First-principles data

| crystal | space group | theory | Tl 6s PDOS at EF (states/eV/Tl atom) | Tl 6p PDOS at EF (states/eV/Tl atom) | Ni 3d PDOS at EF (states/eV/Ni atom) | S 3p PDOS at EF (states/eV/S atom) | O 2p PDOS at EF (states/eV/O atom) |
|---|---|---|---|---|---|---|---|
| monoclinic TlNi(SO4)2 | C2/m | r²SCAN+U | 0.038 | 0.003 | 0.12 | 0.001 | 0.10 |